DFT results

Within HSE06, a Fe_Al center in rhombohedral lanthanum aluminate (R-3c, rhombohedral) (energetically preferred configuration in each charge state) (remark: rough, as the host's stress is far from linear; the supercell may bias an open shell's anisotropy; a doubtful electronic state; not checked against measurements) is found to have a Fermi level above EV at which the stable charge state changes between 0 and -1, for a hydrostatic volume change of -1.5% of 3.779 eV, a Fermi level above EV at which the stable charge state changes between 0 and -1, for a hydrostatic volume change of +1.5% of 3.618 eV, a CTL (0/-1) referenced to the valence band edge, +2% in-plane biaxial strain on (001) of 3.338 eV, a (0/-1) charge transition level above the VBM at -1% strain under uniaxial stress along [100], most favorable defect orientation of 3.625 eV and a (0/-1) charge transition level above the VBM at +1% strain under uniaxial stress along [100], most favorable defect orientation of 3.635 eV.